Calculated properties

With rev-vdW-DF2, we obtain for an adlayer of CH3C on Ru(0001) (1.02 nm² cell) a work function at a coverage of 1.0 per nm² of 4.95 eV, an average net Bader charge on each adsorbate at 1.0 nm^-2 of -0.41 e, a work function at a coverage of 2.9 per nm² of 4.42 eV, an average net Bader charge on each adsorbate at 2.9 nm^-2 of -0.43 e, a work function at a coverage of 3.9 per nm² of 4.21 eV and an average net Bader charge on each adsorbate at 3.9 nm^-2 of -0.44 e.
Calculations on a suspended (100)-oriented film, 1.79 nm in thickness, of NiSi (space group Pnma, #62) (28 atomic layers, both faces Si-terminated and cut 0.87 Å above the next Ni layer) with RPBE on rescaled r²SCAN geometries (remark: this method missed its lab check on elements' work functions) yield a work function of 4.74 eV.
With r²SCAN+rVV10, we obtain for an inhibitor layer of 1,3-dimethylimidazol-2-ylidene (bound by IMe → C5H7N2* + ½ H2) on bare W(110) (1.48 nm² cell, 0.7 molecules per nm²) a work function of 4.01 eV.
Calculations on bare Ag(100) following bromine adsorption, 12.0 × 10¹⁴ cm⁻² Br added (1.33 nm² cell) with RPBE//r²SCAN+rVV10 (remark: a rebuilt layer, which a real surface needn't reach; r2SCAN+rVV10 missed its lab check on level shifts) yield a work function of 5.30 eV and a Δφ vs. the unmodified surface of 1.25 eV.
Calculations on an adlayer of CN on Pt(111) (1.29 nm² cell) with rev-vdW-DF2 yield a work function at a coverage of 0.8 per nm² of 6.16 eV, an average net Bader charge on each adsorbate at 0.8 nm^-2 of -0.43 e, a work function at a coverage of 3.1 per nm² of 6.77 eV, an average net Bader charge on each adsorbate at 3.1 nm^-2 of -0.39 e, a work function at a coverage of 4.7 per nm² of 7.54 eV and an average net Bader charge on each adsorbate at 4.7 nm^-2 of -0.33 e.
With rev-vdW-DF2, we obtain for an adlayer of CoCp on Co/Si-terminated CoSi2(110) (1.21 nm² cell) (remark: lies above a mixture of thinner and denser layers in rev-vdW-DF2) a work function at a coverage of 4.1 per nm² of 4.38 eV and an average net Bader charge on each adsorbate at 4.1 nm^-2 of -0.62 e.
With r²SCAN+rVV10, we obtain for pseudomorphic Os/TaC(100) with a clean substrate surface (2 monolayers) a work function of 5.11 eV, a shortest interfacial bond length to substrate C of 2.02 Å, a mean Bader charge per first-layer atom of -0.03 e, an absolute Hirshfeld spin moment per atom of the top layer of 0.96 μ_B and a d-band centre of the outermost atomic layer, referenced to the Fermi energy of -1.47 eV.
Calculations on cyclopentadienyl on RhAl(110) with mixed Al–Rh termination (1.77 nm² cell) with rev-vdW-DF2 yield a work function at a coverage of 0.6 per nm² of 4.60 eV, an average net Bader charge on each adsorbate at 0.6 nm^-2 of -0.66 e, a work function at a coverage of 1.1 per nm² of 4.25 eV, an average net Bader charge on each adsorbate at 1.1 nm^-2 of -0.70 e, a work function at a coverage of 1.7 per nm² of 4.10 eV and an average net Bader charge on each adsorbate at 1.7 nm^-2 of -0.64 e.
With rev-vdW-DF2, we obtain for Al(CH3) adlayer on the Al-terminated θ-CuAl2(001) surface (1.46 nm² cell) (remark: the surface itself rearranges; lies above a mixture of thinner and denser layers in rev-vdW-DF2) a work function at a coverage of 2.7 per nm² of 4.46 eV, an average net Bader charge on each adsorbate at 2.7 nm^-2 of 0.24 e, a work function at a coverage of 4.1 per nm² of 4.37 eV and an average net Bader charge on each adsorbate at 4.1 nm^-2 of 0.31 e.
Calculations on an unsupported Ø 0.44 nm nanowire with [111] axial orientation, made of AlRu (space group Pm-3m, #221) (6 atoms per repeat, as Al3Ru3) with r2SCAN (remark: this method missed its lab check on elements' work functions; magnetic here, unlike the bulk, perhaps spuriously) yield a work function of 4.67 eV.
Calculations on bare NiAl(110) following hydrogen adsorption, 1.1 × 10¹⁴ cm⁻² H added (0.92 nm² cell) with rev-vdW-DF2//r²SCAN+rVV10 (remark: r2SCAN+rVV10 missed its lab check on level shifts) yield a work function of 4.84 eV and a Δφ vs. the unmodified surface of -0.05 eV.
With r²SCAN+rVV10, we obtain for a pseudomorphic W film on Mo(110) (2 monolayers) a work function of 4.97 eV, a shortest interfacial bond length to substrate Mo of 2.74 Å, a mean Bader charge per first-layer atom of 0.01 e, an absolute Hirshfeld spin moment per atom of the top layer of 0.00 μ_B and a d-band centre of the outermost atomic layer, referenced to the Fermi energy of 0.01 eV.
With r2SCAN, we obtain for a suspended (110)-oriented film, 0.65 nm in thickness, of ZrN (space group Fm-3m, #225) (4 atomic layers) (remark: this method missed its lab check on elements' work functions; magnetic here, unlike the bulk, perhaps spuriously) a work function of 3.36 eV.
With PBEsol on rescaled r²SCAN geometries, we obtain for a free-standing 0.68 nm thick (110) film of WSi2 (space group I4/mmm) (3 atomic layers) (remark: this method missed its lab check on elements' work functions) a work function of 4.37 eV.
With rev-vdW-DF2, we obtain for adsorbed layer of F atoms on N/Ti-terminated TiN(100) (1.07 nm² cell) a work function at a coverage of 0.9 per nm² of 3.74 eV, an average net Bader charge on each adsorbate at 0.9 nm^-2 of -0.68 e, a work function at a coverage of 3.7 per nm² of 5.25 eV, an average net Bader charge on each adsorbate at 3.7 nm^-2 of -0.64 e, a work function at a coverage of 5.6 per nm² of 6.02 eV and an average net Bader charge on each adsorbate at 5.6 nm^-2 of -0.61 e.
With r2SCAN, we obtain for a free-standing 0.43 nm diameter [2-1-10] nanowire of TaN (space group P-6m2) (4 atoms per repeat, as Ta2N2) (remark: this method missed its lab check on elements' work functions; magnetic here, unlike the bulk, perhaps spuriously) a work function of 4.28 eV.
With rev-vdW-DF2, we obtain for atomic fluorine adsorbed as a layer on Co(0001) (0.85 nm² cell) a work function at a coverage of 9.4 per nm² of 6.51 eV, an average net Bader charge on each adsorbate at 9.4 nm^-2 of -0.65 e, a work function at a coverage of 11.8 per nm² of 6.91 eV, an average net Bader charge on each adsorbate at 11.8 nm^-2 of -0.63 e, a work function at a coverage of 14.1 per nm² of 7.17 eV and an average net Bader charge on each adsorbate at 14.1 nm^-2 of -0.61 e.
Calculations on an adlayer of NH2 on Al-terminated γ-TiAl(110) (1.37 nm² cell) with rev-vdW-DF2 yield a work function at a coverage of 0.7 per nm² of 3.96 eV, an average net Bader charge on each adsorbate at 0.7 nm^-2 of -0.90 e, a work function at a coverage of 2.9 per nm² of 3.25 eV, an average net Bader charge on each adsorbate at 2.9 nm^-2 of -0.90 e, a work function at a coverage of 4.4 per nm² of 2.93 eV and an average net Bader charge on each adsorbate at 4.4 nm^-2 of -0.90 e.
With RPBE on rescaled r²SCAN geometries, we obtain for an unsupported Ø 0.56 nm nanowire with [010] axial orientation, made of TiSi (space group Pnma, #62) (6 atoms per repeat, as Ti3Si3) (remark: this method missed its lab check on elements' work functions) a work function of 3.83 eV.
Calculations on a suspended (111)-oriented film, 1.1 nm in thickness, of Rh (space group Fm-3m, #225) (5 atomic layers, with 8 H atoms/nm² adsorbed in an ordered layer on the top face) with PBEsol on rescaled r²SCAN geometries (remark: this method missed its lab check on elements' work functions) yield a (Φ_top + Φ_bottom)/2 of 5.33 eV.
With rev-vdW-DF2, we obtain for the CHC adlayer on the Si-terminated RhSi(011) surface (MnP-type structure, axes b < a < c) (1.58 nm² cell) (remark: the surface itself rearranges) a work function at a coverage of 6.3 per nm² of 4.22 eV, an average net Bader charge on each adsorbate at 6.3 nm^-2 of -0.99 e, a work function at a coverage of 10.7 per nm² of 3.77 eV and an average net Bader charge on each adsorbate at 10.7 nm^-2 of -0.93 e.
Calculations on a pseudomorphic Re film on Au(111) (3 monolayers) with r²SCAN+rVV10 yield a work function of 4.82 eV, a shortest interfacial bond length to substrate Au of 2.81 Å, a mean Bader charge per first-layer atom of 0.16 e, an absolute Hirshfeld spin moment per atom of the top layer of 0.00 μ_B and a d-band centre of the outermost atomic layer, referenced to the Fermi energy of -0.43 eV.
Calculations on an adlayer of acac on the Al/Sc-terminated Al3Sc(111) surface (2.03 nm² cell, acac: acetylacetonate) with rev-vdW-DF2 yield a work function at a coverage of 0.5 per nm² of 3.85 eV, an average net Bader charge on each adsorbate at 0.5 nm^-2 of -1.36 e, a work function at a coverage of 1.0 per nm² of 3.85 eV, an average net Bader charge on each adsorbate at 1.0 nm^-2 of -2.33 e, a work function at a coverage of 1.5 per nm² of 3.66 eV and an average net Bader charge on each adsorbate at 1.5 nm^-2 of -2.39 e.
With rev-vdW-DF2, we obtain for CHC adsorbed on Ru/Si-terminated CsCl-type RuSi(110) (0.97 nm² cell) a work function at a coverage of 5.1 per nm² of 4.07 eV, an average net Bader charge on each adsorbate at 5.1 nm^-2 of -1.22 e, a work function at a coverage of 6.2 per nm² of 3.99 eV, an average net Bader charge on each adsorbate at 6.2 nm^-2 of -1.30 e, a work function at a coverage of 7.2 per nm² of 3.77 eV and an average net Bader charge on each adsorbate at 7.2 nm^-2 of -1.14 e.
Calculations on N(CH3)2 adlayer on the Hf/N-terminated HfN(100) surface (1.03 nm² cell) with rev-vdW-DF2 (remark: the program warned about an electronic state) yield a work function at a coverage of 3.9 per nm² of 3.11 eV, an average net Bader charge on each adsorbate at 3.9 nm^-2 of -0.60 e, a work function at a coverage of 4.9 per nm² of 3.08 eV, an average net Bader charge on each adsorbate at 4.9 nm^-2 of -0.59 e, a work function at a coverage of 5.8 per nm² of 3.10 eV and an average net Bader charge on each adsorbate at 5.8 nm^-2 of -0.58 e.
Calculations on C6H6* on Mo(110) (1.75 nm² cell) with rev-vdW-DF2 (remark: at best metastable in rev-vdW-DF2; a forced packing, past saturation) yield a work function at a coverage of 3.4 per nm² of 3.41 eV and an average net Bader charge on each adsorbate at 3.4 nm^-2 of -0.95 e.
Calculations on one Mo atom on free-standing graphene with a divacancy (where it lands, in a periodic sheet of 70 atoms) with r²SCAN+rVV10 yield a work function on the adatom side of the sheet of 4.15 eV.
Calculations on one Ag atom on free-standing monolayer 1H-TaS2 with one S vacancy in the upper face (where it lands from above, in a periodic sheet of 47 atoms) with rev-vdW-DF2 yield a work function on the adatom side of the sheet of 5.80 eV.
With r²SCAN+rVV10, we obtain for pseudomorphic Ir on Ta(110) (1 monolayer) a work function of 4.65 eV, a shortest interfacial bond length to substrate Ta of 2.57 Å, a mean Bader charge per first-layer atom of -0.67 e, an absolute Hirshfeld spin moment per atom of the top layer of 0.25 μ_B and a d-band centre of the outermost atomic layer, referenced to the Fermi energy of -1.90 eV.
Calculations on an adlayer of PF3 on Mo/N-terminated β-Mo2N(001) (1.08 nm² cell) with rev-vdW-DF2 yield a work function at a coverage of 5.6 per nm² of 4.95 eV and an average net Bader charge on each adsorbate at 5.6 nm^-2 of -0.19 e.
Calculations on an adlayer of atomic O on Si-terminated PtSi(011) (axes b < a < c) (1.58 nm² cell) with rev-vdW-DF2 (remark: the surface itself rearranges; lies above a mixture of thinner and denser layers in rev-vdW-DF2) yield a work function at a coverage of 2.5 per nm² of 6.44 eV and an average net Bader charge on each adsorbate at 2.5 nm^-2 of -1.40 e.
Calculations on a suspended (001)-oriented film, 0.7 nm in thickness, of Ni2Si (space group Pnma, #62) (12 atomic layers, both faces Ni-terminated and cut 0.64 Å above the next Si layer) with PBEsol on rescaled r²SCAN geometries (remark: this method missed its lab check on elements' work functions) yield a work function of 4.81 eV.